{"compound": "Ca4Ag3Ge", "space_group": "R-3m", "system": "neutral Ag-on-Ge antisite, 32-atom cell", "method": "DFT (r2SCAN)", "average outward displacement of the defect's nearest neighbors [Å]": 0.044, "maximum change in position of a host atom [Å]": 0.077}